Relaxed structures from a DFT study of these cases:
- an N dangling bond (backed by two Si and one Al) with added F near the interface of Si3N4 on the polar faces of Al0.25Ga0.75N
- an N dangling bond (backed by two Si and one Al) near the interface of Si3N4 on the polar faces of Al0.25Ga0.75N

They can include metastable forms and reference structures, such as a clean host or a free molecule. Learned potentials proposed many of the starting structures, and made any amorphous part.

A periodic cell (Al20FGa55H20N146Si50, charge -1, net moment 1 μB), relaxed in r2SCAN:
292
Lattice="11.4786 0 0 -0.4415 11.4701 0 -0.3003 -0.2072 23.7841" pbc="T T T"
H 7.251 10.325 0.012
N 10.197 1.199 0.47
N 0.043 6.626 0.535
N 9.177 4.406 0.679
N 6.989 1.98 0.778
N 3.829 2.713 0.832
N 0.75 3.518 0.83
N 6.088 5.027 0.769
N 2.124 8.896 0.828
N 10.56 9.678 0.808
N 4.304 11.079 0.773
N 1.634 0.414 0.937
N 3.101 5.803 0.938
N 8.301 7.367 0.909
N 5.24 8.04 0.899
N 7.464 10.422 0.995
Ga 8.742 2.494 1.233
Al 0.403 1.676 1.345
Ga 10.139 7.853 1.318
Al 9.246 10.967 1.298
Ga 6.534 0.278 1.418
Ga 3.357 0.891 1.428
Ga 5.686 3.187 1.391
Ga 2.577 4.095 1.449
Ga 10.953 4.869 1.393
Ga 7.835 5.569 1.439
Al 4.762 6.267 1.443
Ga 1.79 7.046 1.365
Al 0.837 10.185 1.4
Ga 6.985 8.631 1.529
Ga 3.9 9.33 1.484
N 8.786 2.511 3.243
N 9.223 10.933 3.218
N 0.355 1.751 3.261
N 5.658 3.317 3.349
N 10.963 4.841 3.304
N 10.099 7.837 3.279
N 0.857 10.071 3.311
N 6.523 0.204 3.362
N 3.487 0.951 3.374
N 2.573 4.053 3.396
N 7.822 5.543 3.361
N 4.821 6.325 3.363
N 1.733 7.108 3.361
N 6.944 8.61 3.437
N 3.893 9.316 3.408
Ga 1.681 0.441 3.912
Ga 10.094 1.238 3.931
Ga 6.994 2.01 3.926
Ga 9.199 4.282 3.944
Al 3.039 5.824 3.918
Ga 10.542 9.644 3.917
Ga 3.898 2.749 3.983
Ga 0.803 3.514 3.96
Al 6.083 5.052 3.967
Ga -0.036 6.605 3.982
Ga 8.328 7.339 3.966
Al 5.212 8.075 4.005
Al 2.133 8.851 3.986
Ga 7.45 10.431 3.959
Ga 4.34 11.14 4.026
N 6.1 5.037 5.849
N 2.994 5.837 5.84
N 1.689 0.454 5.882
N 10.092 1.222 5.881
N 6.982 1.952 5.894
N 3.889 2.743 5.923
N 0.772 3.54 5.912
N 9.249 4.295 5.892
N -0.035 6.552 5.93
N 8.328 7.354 5.899
N 5.186 8.124 5.88
N 2.16 8.845 5.885
N 10.527 9.645 5.866
N 7.414 10.451 5.908
N 4.364 11.124 5.973
Al 6.539 0.207 6.531
Ga 8.756 2.493 6.508
Ga 5.663 3.253 6.532
Ga 2.567 4.045 6.525
Al 10.979 4.796 6.518
Ga 7.867 5.551 6.491
Ga 4.769 6.316 6.515
Al 1.718 7.088 6.487
Ga 10.106 7.865 6.521
Ga 6.97 8.639 6.5
Al 3.889 9.361 6.518
Ga 0.825 10.137 6.539
Ga 9.202 10.911 6.532
Ga 3.45 0.955 6.565
Ga 0.379 1.733 6.55
N 6.525 0.209 8.43
N 8.752 2.495 8.445
N 10.989 4.783 8.41
N 7.818 5.544 8.421
N 1.723 7.084 8.371
N 6.938 8.621 8.437
N 3.918 9.324 8.399
N 3.417 0.989 8.523
N 0.41 1.697 8.514
N 5.623 3.276 8.483
N 2.61 3.999 8.483
N 4.822 6.31 8.467
N 10.095 7.896 8.457
N 0.834 10.179 8.502
N 9.198 10.91 8.477
Ga 9.194 4.306 9.024
Ga -0.042 6.597 9.024
Ga 8.302 7.351 9.011
Al 5.213 8.087 9.035
Ga 10.082 1.227 9.104
Ga 6.973 1.991 9.093
Al 3.894 2.744 9.111
Ga 0.84 3.511 9.135
Al 6.098 5.024 9.05
Ga 3.021 5.81 9.099
Ga 2.155 8.85 9.104
Ga 7.415 10.404 9.088
Ga 4.302 11.117 9.092
Al 1.706 0.442 9.152
Ga 10.54 9.68 9.166
N 9.193 4.308 10.941
N 6.119 4.986 10.934
N -0.021 6.638 10.943
N 8.326 7.367 10.915
N 5.206 8.083 10.904
N 10.065 1.285 11.042
N 3.9 2.748 11.007
N 2.966 5.837 11.044
N 2.165 8.801 11.049
N 7.416 10.411 11.044
N 4.254 11.028 11.027
N 1.657 0.431 11.06
N 7.038 1.979 11.054
N 0.821 3.489 11.132
N 10.516 9.732 11.166
Ga 10.966 4.862 11.524
Ga 6.448 0.166 11.61
Al 0.349 1.696 11.648
Al 8.787 2.572 11.568
Ga 5.666 3.218 11.637
Ga 7.845 5.607 11.581
Ga 4.786 6.279 11.588
Ga 10.076 7.883 11.596
Ga 6.965 8.592 11.564
Ga 3.448 0.94 11.723
Al 1.673 7.074 11.673
Al 3.916 9.232 11.7
Ga 2.616 4.052 11.794
Ga 0.887 10.084 11.781
Ga 9.117 11.017 11.758
H 0.246 1.509 13.226
H 3.53 1.085 13.275
N 6.162 0.118 13.448
N 8.983 2.935 13.367
N 10.787 5.204 13.445
N 6.95 8.285 13.444
N 8.075 5.749 13.49
N 5.12 6.06 13.457
N 9.952 7.813 13.489
N 3.968 8.515 13.461
N 1.35 7.14 13.555
N 2.983 4.308 13.665
N 1.306 9.603 13.728
N 9.079 -0.022 13.789
N 5.624 3.147 13.76
H 6.593 3.454 13.919
H -0.011 4.547 13.871
Si 9.157 4.555 13.927
Si 8.35 7.403 13.999
Si 5.407 7.655 14.013
Si -0.258 6.844 14.123
Si 4.6 4.662 14.229
H 0.478 2.667 14.292
Si 2.466 8.294 14.285
H 9.391 10.956 14.342
Si 5.769 1.42 14.535
Si 7.012 11.192 14.492
Si 8.928 1.711 14.55
N 0.576 3.425 14.98
F 2.803 10.65 14.99
Si 2.197 3.918 15.125
N 7.392 1.397 15.2
Si 1.068 10.593 15.152
N 1.542 0.826 15.403
N 10.732 10.642 15.501
N 9.224 4.306 15.594
N 3.389 2.767 15.716
N 5.672 7.68 15.735
N 8.441 7.83 15.711
N 10.161 1.839 15.753
N 6.635 10.199 15.805
N 4.847 0.676 15.879
N -0.402 6.787 15.872
Si 10.651 3.459 16.018
N 4.732 4.853 15.964
N 2.801 8.014 16.02
Si -0.057 0.785 16.114
Si 3.091 1.181 16.109
H 9.051 5.096 16.201
N 1.961 5.265 16.256
Si 7.022 8.59 16.284
Si 9.781 7.573 16.748
Si 4.371 7.956 16.736
N 1.242 9.972 16.811
Si 5.314 10.908 16.782
Si 4.565 3.361 16.859
H 6.484 2.153 17.001
Si 0.507 5.763 17.002
Si 3.459 5.412 17.058
Si -0.402 10.178 17.119
N 4.246 9.617 17.361
N 11.087 4.212 17.467
Si 2.514 9.161 17.457
N 5.768 2.469 17.661
H 6.806 6.035 17.701
N 2.654 1.336 17.778
N 10.246 8.912 17.783
N -0.154 0.299 17.851
N 9.395 6.419 17.947
N 4.074 6.718 17.961
N 7.073 8.768 18.007
N 6.884 0.143 18.06
N 3.498 4.017 18.064
H 2.069 0.602 18.15
H 8.781 2.13 18.445
N 0.605 6.756 18.445
Si 7.926 5.982 18.655
Si 7.382 10.359 18.741
Si 2.686 2.724 18.779
Si 10.069 3.883 18.901
Si 5.947 1.295 19.035
N 9.648 2.202 18.975
N 8.359 4.423 19.212
Si 10.568 6.508 19.223
N 2.138 8.836 19.209
Si 10.37 0.677 19.257
N 8.984 10.666 19.377
Si 10.114 9.292 19.487
Si 6.502 8.124 19.568
Si 4.279 6.283 19.673
N 4.997 -0.053 19.825
N 1.303 3.019 19.81
Si 1.611 7.267 19.797
N 10.936 4.974 19.931
N 3.809 2.313 19.994
N 5.43 4.907 20.036
N 2.566 5.856 20.13
N 7.501 6.863 20.105
N 4.9 7.926 20.141
N 9.909 7.767 20.174
N 6.647 9.749 20.179
N 6.405 2.475 20.286
Si 7.112 4.046 20.308
N 2.151 0.315 20.363
N -0.018 9.881 20.445
Si 1.728 10.058 20.431
Si 1.133 4.647 20.458
Si 3.781 0.748 20.65
Si 4.895 3.376 20.625
Si 4.791 9.739 20.661
Si 1.132 1.593 20.896
N 10.992 0.936 20.992
H -0.38 10.699 20.952
Si 8.7 7.374 21.32
N 0.712 7.369 21.424
H 0.171 8.233 21.38
N 3.147 9.879 21.538
Si 7.27 10.091 21.772
N 8.373 0.281 22.012
N 7.348 4.335 22.047
N 0.779 4.824 22.177
N 9.552 6.028 22.216
N 8.215 8.744 22.183
H 7.566 0.829 22.334
N 4.074 0.945 22.334
N 4.502 3.657 22.28
N 5.541 10.15 22.27
Si 9.812 1.256 22.358
N 1.667 2.293 22.39
N 10.106 3.036 22.375
H 5.468 6.151 22.405
Si -0.157 6.238 22.493
Si 8.959 4.407 22.688
Si 5.762 4.759 22.798
Si 4.054 10.83 22.806
Si 3.42 2.414 22.894
Si 0.371 3.347 22.888
H 1.899 8.668 23.591
H 10.203 9.445 23.568
H 7.945 7.32 23.682
H 4.968 7.89 23.662

A periodic cell (Al20FGa55H20N146Si50), relaxed in r2SCAN:
292
Lattice="11.4786 0 0 -0.4415 11.4701 0 -0.3003 -0.2072 23.7841" pbc="T T T"
H 7.265 10.33 0.018
N 10.196 1.203 0.471
N 0.041 6.634 0.539
N 9.174 4.411 0.68
N 6.989 1.987 0.779
N 3.828 2.719 0.835
N 0.747 3.525 0.837
N 6.087 5.032 0.764
N 2.124 8.903 0.834
N 10.561 9.684 0.814
N 4.303 11.085 0.78
N 1.634 0.421 0.94
N 3.1 5.812 0.936
N 8.303 7.375 0.915
N 5.242 8.048 0.903
N 7.467 10.429 1.002
Ga 8.741 2.502 1.239
Ga 10.139 7.862 1.328
Al 9.249 10.973 1.307
Ga 6.536 0.285 1.422
Ga 3.356 0.899 1.436
Al 0.403 1.683 1.352
Ga 5.686 3.195 1.394
Ga 10.951 4.877 1.399
Ga 7.834 5.577 1.441
Al 4.761 6.276 1.444
Ga 1.79 7.055 1.37
Al 0.838 10.193 1.406
Ga 2.576 4.105 1.452
Ga 6.986 8.638 1.536
Ga 3.9 9.335 1.492
N 8.791 2.524 3.247
N 9.229 10.945 3.224
N 0.357 1.764 3.266
N 10.964 4.855 3.309
N 10.103 7.85 3.287
N 0.86 10.084 3.317
N 6.528 0.216 3.368
N 3.488 0.964 3.38
N 5.661 3.332 3.35
N 2.573 4.068 3.399
N 7.824 5.556 3.363
N 4.822 6.339 3.365
N 1.735 7.121 3.366
N 6.947 8.621 3.444
N 3.896 9.329 3.416
Ga 1.681 0.453 3.914
Ga 10.097 1.25 3.937
Ga 6.997 2.026 3.924
Ga 9.202 4.296 3.947
Al 3.041 5.84 3.922
Ga 10.547 9.657 3.926
Ga 3.9 2.766 3.979
Ga 0.803 3.527 3.963
Al 6.086 5.068 3.969
Ga -0.033 6.619 3.99
Ga 8.332 7.352 3.972
Al 5.216 8.088 4.008
Al 2.135 8.865 3.991
Ga 7.457 10.442 3.96
Ga 4.343 11.154 4.027
N 2.998 5.859 5.848
N 1.689 0.471 5.884
N 10.098 1.238 5.888
N 6.99 1.976 5.892
N 3.893 2.769 5.919
N 0.774 3.556 5.918
N 9.254 4.315 5.896
N 6.106 5.06 5.854
N -0.03 6.571 5.941
N 8.337 7.372 5.909
N 5.192 8.143 5.887
N 2.163 8.865 5.892
N 10.537 9.661 5.878
N 7.427 10.466 5.91
N 4.37 11.145 5.977
Al 6.554 0.228 6.512
Ga 3.448 0.982 6.547
Ga 8.765 2.513 6.504
Ga 5.667 3.276 6.523
Ga 2.568 4.067 6.52
Al 10.983 4.816 6.522
Ga 7.874 5.571 6.494
Ga 4.773 6.337 6.517
Al 1.721 7.111 6.494
Ga 10.113 7.885 6.534
Ga 6.978 8.657 6.499
Al 3.892 9.38 6.516
Ga 0.832 10.156 6.548
Ga 9.213 10.927 6.54
Ga 0.385 1.749 6.556
N 6.555 0.237 8.408
N 8.767 2.519 8.443
N 10.992 4.806 8.419
N 7.827 5.569 8.431
N 1.727 7.115 8.384
N 6.947 8.642 8.443
N 3.921 9.351 8.401
N 3.412 1.029 8.502
N 0.418 1.714 8.528
N 5.628 3.306 8.48
N 2.608 4.028 8.481
N 4.826 6.339 8.478
N 10.106 7.923 8.477
N 0.847 10.203 8.52
N 9.217 10.926 8.493
Ga 9.2 4.325 9.026
Al 6.104 5.053 9.045
Ga -0.036 6.617 9.033
Ga 8.312 7.375 9.018
Al 5.221 8.12 9.028
Ga 4.317 11.173 9.016
Ga 10.089 1.247 9.108
Ga 6.985 2.022 9.064
Al 3.895 2.776 9.092
Ga 0.842 3.53 9.132
Ga 3.019 5.833 9.092
Ga 2.159 8.876 9.12
Ga 7.432 10.423 9.079
Al 1.719 0.464 9.167
Ga 10.563 9.704 9.195
N 6.121 5.029 10.942
N 8.335 7.392 10.93
N 5.207 8.131 10.915
N 4.284 11.121 10.922
N 7.045 2.018 11.024
N 3.9 2.789 10.994
N 9.191 4.322 10.952
N 2.967 5.856 11.043
N -0.012 6.653 10.957
N 7.434 10.425 11.046
N 1.685 0.454 11.093
N 10.07 1.304 11.054
N 0.819 3.507 11.134
N 2.192 8.826 11.089
N 10.56 9.758 11.221
Ga 6.468 0.207 11.54
Ga 10.963 4.876 11.525
Ga 4.772 6.321 11.541
Al 8.783 2.584 11.571
Ga 5.67 3.246 11.599
Ga 7.857 5.628 11.576
Ga 10.094 7.905 11.604
Ga 6.971 8.613 11.569
Al 3.94 9.362 11.597
Ga 3.483 0.979 11.697
Al 0.357 1.712 11.652
Al 1.681 7.085 11.7
Ga 2.606 4.072 11.777
Ga 9.135 11.033 11.762
Ga 0.953 10.109 11.885
H 0.224 1.529 13.232
H 3.667 1.109 13.263
F 4.226 9.869 13.256
N 6.236 0.206 13.382
N 8.908 2.921 13.387
N 10.731 5.165 13.453
N 8.024 5.746 13.515
N 5.064 6.013 13.454
N 9.953 7.788 13.494
N 3.918 7.956 13.52
N 6.949 8.249 13.455
N 1.315 7.045 13.566
N 2.952 4.28 13.666
N 9.05 -0.013 13.819
N 5.599 3.136 13.754
H 6.571 3.423 13.93
H -0.066 4.507 13.865
Si 9.106 4.534 13.943
N 1.573 9.693 13.852
Si 8.368 7.397 14.015
Si -0.279 6.791 14.123
Si 5.518 7.534 14.093
H 0.447 2.651 14.29
Si 4.548 4.567 14.25
Si 2.335 8.173 14.365
H 9.352 10.965 14.37
Si 5.686 1.393 14.494
Si 6.987 11.198 14.497
Si 8.864 1.709 14.582
N 0.551 3.388 15.003
Si 2.162 3.905 15.13
Si 0.934 10.545 15.119
N 7.312 1.383 15.241
N 1.564 0.762 15.348
N 10.698 10.625 15.526
N 9.188 4.286 15.612
N 3.372 2.749 15.708
N 8.453 7.846 15.72
N 4.695 0.495 15.764
N 10.133 1.819 15.762
N 5.696 7.628 15.789
N 6.58 10.165 15.769
N -0.41 6.768 15.877
Si 10.619 3.444 16.034
N 4.71 4.832 15.966
Si -0.062 0.785 16.117
Si 3.047 1.173 16.12
N 2.784 7.994 16.064
H 9.018 5.075 16.223
N 1.944 5.248 16.262
Si 7.034 8.588 16.306
Si 9.791 7.572 16.76
Si 4.366 7.915 16.767
N 1.289 10.007 16.777
Si 5.267 10.86 16.764
Si 4.533 3.342 16.865
H 6.438 2.083 16.954
Si 0.489 5.744 17.015
Si 3.436 5.391 17.073
Si -0.365 10.184 17.153
N 4.239 9.571 17.373
N 11.069 4.202 17.473
Si 2.505 9.144 17.477
N 5.7 2.374 17.603
H 6.803 6.034 17.705
N 2.602 1.347 17.771
N 10.29 8.907 17.795
N -0.14 0.305 17.853
N 6.845 0.11 18.034
N 9.388 6.423 17.955
N 4.066 6.687 17.975
N 7.082 8.767 18.015
N 3.48 3.999 18.069
H 2.064 0.595 18.176
H 8.753 2.125 18.481
N 0.6 6.741 18.45
Si 7.919 5.98 18.662
Si 7.368 10.358 18.742
Si 2.663 2.717 18.794
Si 10.056 3.877 18.912
Si 5.913 1.266 19.018
N 9.641 2.196 18.972
N 8.349 4.416 19.206
Si 10.561 6.504 19.235
N 2.111 8.835 19.21
Si 10.365 0.677 19.267
N 8.978 10.667 19.36
Si 10.106 9.29 19.499
Si 6.499 8.123 19.581
Si 4.275 6.269 19.693
N 4.973 -0.073 19.817
N 1.289 3.016 19.823
Si 1.601 7.257 19.807
N 10.925 4.968 19.937
N 3.805 2.293 19.982
N 5.424 4.892 20.027
N 2.561 5.85 20.139
N 7.494 6.858 20.111
N 4.893 7.92 20.139
N 6.395 2.463 20.245
N 9.897 7.766 20.178
N 6.639 9.751 20.181
Si 7.107 4.03 20.304
N 2.138 0.312 20.365
Si 1.714 10.056 20.446
Si 1.121 4.644 20.473
N -0.032 9.882 20.456
Si 4.889 3.361 20.616
Si 3.769 0.734 20.657
Si 4.779 9.731 20.668
Si 1.121 1.589 20.911
N 10.982 0.931 20.995
H -0.393 10.699 20.966
Si 8.692 7.371 21.329
N 0.702 7.364 21.422
H 0.16 8.228 21.379
N 3.134 9.875 21.543
Si 7.259 10.092 21.779
N 8.364 0.281 22.015
N 7.344 4.317 22.04
N 0.771 4.825 22.186
N 9.544 6.026 22.219
N 8.206 8.745 22.182
H 7.559 0.828 22.346
N 4.067 0.941 22.334
N 4.501 3.646 22.27
N 5.529 10.147 22.27
Si 9.803 1.255 22.372
N 1.662 2.292 22.396
N 10.103 3.034 22.377
H 5.468 6.141 22.39
Si -0.165 6.239 22.506
Si 8.954 4.403 22.691
Si 5.76 4.751 22.796
Si 4.047 10.829 22.817
Si 3.416 2.412 22.9
Si 0.365 3.347 22.898
H 1.901 8.676 23.597
H 10.208 9.453 23.573
H 7.946 7.33 23.688
H 4.971 7.901 23.667

A periodic cell (Al20FGa55H20N146Si50, charge -1, net moment 1 μB), relaxed in r2SCAN:
292
Lattice="11.4786 0 0 -0.4415 11.4701 0 -0.3003 -0.2072 23.7841" pbc="T T T"
H 7.246 10.326 0.018
N 10.2 1.19 0.479
N 0.049 6.617 0.524
N 9.176 4.393 0.674
N 6.993 1.97 0.771
N 3.837 2.706 0.823
N 0.756 3.51 0.827
N 6.091 5.015 0.752
N 2.127 8.891 0.826
N 10.564 9.672 0.807
N 4.306 11.071 0.775
N 1.637 0.409 0.932
N 3.105 5.797 0.925
N 8.305 7.361 0.907
N 5.245 8.033 0.896
N 7.466 10.416 1
Ga 8.743 2.489 1.242
Ga 10.144 7.846 1.316
Al 9.249 10.958 1.306
Ga 6.536 0.272 1.426
Ga 3.36 0.886 1.43
Al 0.408 1.671 1.351
Ga 5.692 3.179 1.39
Ga 2.584 4.091 1.444
Ga 10.956 4.862 1.387
Ga 7.837 5.563 1.432
Al 4.765 6.261 1.437
Ga 1.794 7.04 1.361
Al 0.841 10.181 1.401
Ga 6.988 8.624 1.532
Ga 3.902 9.321 1.487
N 8.789 2.51 3.245
N 9.226 10.932 3.22
N 0.359 1.75 3.262
N 5.662 3.316 3.345
N 10.966 4.84 3.297
N 10.104 7.836 3.275
N 0.861 10.071 3.31
N 6.525 0.204 3.366
N 3.49 0.951 3.373
N 2.578 4.053 3.39
N 7.824 5.542 3.354
N 4.824 6.324 3.357
N 1.737 7.107 3.355
N 6.946 8.609 3.438
N 3.896 9.315 3.409
Ga 1.685 0.44 3.917
Ga 10.097 1.236 3.935
Ga 6.996 2.01 3.932
Ga 9.202 4.283 3.943
Al 3.042 5.825 3.919
Ga 10.547 9.643 3.92
Ga 3.902 2.749 3.984
Ga 0.807 3.514 3.958
Al 6.086 5.053 3.966
Ga -0.031 6.605 3.981
Ga 8.332 7.339 3.966
Al 5.215 8.074 4.007
Al 2.137 8.851 3.988
Ga 7.453 10.43 3.965
Ga 4.342 11.139 4.03
N 6.103 5.043 5.846
N 2.997 5.843 5.838
N 1.693 0.458 5.882
N 10.095 1.226 5.882
N 6.984 1.956 5.895
N 3.893 2.748 5.922
N 0.775 3.545 5.907
N 9.252 4.301 5.888
N -0.031 6.559 5.927
N 8.332 7.361 5.897
N 5.188 8.131 5.881
N 2.163 8.851 5.884
N 10.532 9.65 5.866
N 7.416 10.456 5.91
N 4.366 11.128 5.974
Al 6.541 0.212 6.535
Ga 8.759 2.499 6.507
Ga 5.666 3.26 6.533
Ga 2.57 4.052 6.525
Al 10.983 4.804 6.515
Ga 7.869 5.559 6.49
Ga 4.771 6.323 6.518
Al 1.721 7.096 6.491
Ga 10.11 7.872 6.525
Ga 6.972 8.644 6.505
Al 3.89 9.367 6.526
Ga 0.829 10.142 6.546
Ga 9.206 10.914 6.538
Ga 3.453 0.96 6.569
Ga 0.384 1.738 6.551
N 6.527 0.219 8.433
N 8.754 2.507 8.441
N 10.993 4.797 8.404
N 7.82 5.559 8.419
N 1.727 7.101 8.373
N 6.938 8.633 8.441
N 3.917 9.337 8.407
N 3.42 0.999 8.524
N 0.415 1.706 8.51
N 5.628 3.288 8.483
N 2.613 4.011 8.479
N 4.824 6.324 8.467
N 10.099 7.911 8.457
N 0.838 10.191 8.504
N 9.201 10.917 8.481
Ga 9.198 4.321 9.016
Al 6.1 5.04 9.049
Ga -0.037 6.613 9.026
Ga 8.307 7.367 9.014
Al 5.212 8.102 9.044
Ga 10.086 1.237 9.097
Ga 6.978 2 9.093
Al 3.896 2.755 9.108
Ga 0.842 3.522 9.131
Ga 3.021 5.824 9.1
Ga 2.152 8.865 9.131
Ga 7.417 10.416 9.095
Ga 4.303 11.128 9.103
Al 1.709 0.45 9.164
Ga 10.551 9.694 9.184
N 9.195 4.328 10.929
N 6.12 5.008 10.932
N -0.016 6.659 10.939
N 8.331 7.391 10.916
N 5.204 8.103 10.914
N 10.067 1.301 11.03
N 3.906 2.763 11
N 2.968 5.851 11.039
N 4.259 11.05 11.039
N 1.66 0.449 11.064
N 7.044 1.992 11.058
N 0.821 3.505 11.123
N 2.163 8.822 11.072
N 7.414 10.429 11.052
N 10.531 9.754 11.178
Ga 10.97 4.885 11.514
Ga 6.446 0.182 11.623
Al 0.351 1.71 11.639
Al 8.798 2.593 11.554
Ga 5.672 3.237 11.615
Ga 7.849 5.628 11.569
Ga 4.781 6.298 11.588
Ga 10.086 7.907 11.604
Ga 6.966 8.608 11.573
Ga 3.441 0.958 11.729
Al 1.677 7.088 11.697
Al 3.91 9.256 11.717
Ga 9.128 11.029 11.745
Ga 2.617 4.066 11.779
Ga 0.906 10.108 11.88
H 0.218 1.519 13.213
H 3.537 1.123 13.276
N 9.016 2.964 13.349
N 10.789 5.235 13.426
N 6.168 0.149 13.481
N 8.066 5.764 13.477
N 5.098 6.091 13.463
N 9.955 7.829 13.495
N 6.948 8.305 13.456
N 3.965 8.585 13.49
N 2.999 4.282 13.646
N 1.378 7.139 13.554
N 9.091 0.002 13.77
N 5.665 3.184 13.751
H -0.013 4.571 13.848
N 1.362 9.777 13.778
H 6.621 3.538 13.898
Si 9.171 4.59 13.908
Si 8.355 7.414 13.995
Si 5.386 7.691 14.013
Si -0.223 6.871 14.103
Si 4.596 4.673 14.204
H 0.451 2.663 14.285
Si 2.403 8.386 14.254
H 9.381 10.963 14.338
Si 5.871 1.496 14.522
Si 8.967 1.738 14.517
Si 7.04 11.213 14.506
N 0.551 3.448 14.942
Si 2.183 3.899 15.085
Si 0.847 10.633 15.111
N 7.455 1.435 15.197
F 2.882 11.098 15.292
N 1.344 0.864 15.416
N 9.229 4.351 15.577
N 10.58 10.636 15.566
N 3.328 2.668 15.659
N 5.663 7.692 15.739
N 8.446 7.808 15.719
N 10.107 1.882 15.794
N 6.692 10.203 15.821
N 4.719 4.773 15.946
N -0.384 6.792 15.866
N 5.043 0.794 15.984
Si 10.645 3.491 16.001
N 2.785 8.087 16.011
Si 2.938 1.09 16.052
Si -0.182 0.788 16.185
H 9.059 5.145 16.177
N 1.977 5.25 16.236
Si 7.033 8.574 16.285
Si 9.795 7.561 16.746
Si 4.35 7.973 16.727
Si 4.489 3.268 16.787
N 1.191 10.003 16.766
Si 5.411 10.896 16.832
H 6.556 2.209 17.047
Si 3.472 5.368 17.046
Si 0.524 5.763 16.983
Si -0.437 10.171 17.157
N 4.259 9.65 17.348
Si 2.491 9.212 17.405
N -0.382 4.204 17.461
N 5.694 2.325 17.59
H 6.815 6.031 17.687
N 2.645 1.266 17.755
N 10.247 8.887 17.819
N -0.195 0.284 17.901
N 9.406 6.405 17.944
N 4.076 6.692 17.931
N 3.484 3.948 18.024
N 7.077 8.753 18.015
N 6.944 0.124 18.11
H 2.088 0.531 18.167
N 0.61 6.739 18.437
H 8.801 2.102 18.451
Si 7.935 5.969 18.639
Si 2.671 2.663 18.756
Si 7.413 10.318 18.782
Si 10.076 3.864 18.893
N 9.646 2.185 19.015
Si 5.945 1.226 19.061
N 8.358 4.402 19.184
Si 10.578 6.486 19.219
N 2.131 8.843 19.177
Si 10.356 0.657 19.314
N 8.993 10.629 19.439
Si 10.125 9.26 19.521
Si 4.276 6.265 19.647
Si 6.503 8.092 19.568
N 5.002 -0.092 19.834
N 1.308 2.986 19.806
Si 1.621 7.257 19.77
N 10.942 4.95 19.925
N 3.818 2.269 19.961
N 5.428 4.886 19.998
N 2.572 5.834 20.102
N 7.504 6.832 20.1
N 4.895 7.899 20.128
N 6.404 2.469 20.221
N 9.916 7.732 20.188
N 6.648 9.709 20.198
Si 7.116 4.037 20.287
N 2.152 0.291 20.363
Si 1.139 4.624 20.445
Si 1.732 10.034 20.429
N -0.009 9.851 20.477
Si 4.886 3.359 20.586
Si 3.782 0.716 20.651
Si 4.793 9.698 20.673
Si 1.135 1.569 20.904
N 10.997 0.909 21.022
H -0.369 10.666 20.989
Si 8.703 7.337 21.324
N 0.731 7.344 21.41
H 0.196 8.212 21.379
N 3.15 9.855 21.538
Si 7.275 10.055 21.788
N 8.375 0.25 22.036
N 7.351 4.304 22.028
N 4.509 3.631 22.248
N 0.79 4.803 22.166
N 9.558 5.996 22.212
N 8.216 8.704 22.192
N 4.082 0.925 22.329
N 5.54 10.118 22.279
H 7.58 0.779 22.414
Si 9.815 1.235 22.384
N 1.677 2.276 22.388
N 10.112 3.015 22.378
H 5.474 6.123 22.375
Si -0.146 6.218 22.483
Si 8.963 4.382 22.683
Si 5.766 4.734 22.782
Si 4.058 10.81 22.812
Si 3.428 2.397 22.887
Si 0.378 3.331 22.886
H 1.904 8.664 23.589
H 10.21 9.441 23.567
H 7.948 7.326 23.681
H 4.974 7.89 23.66
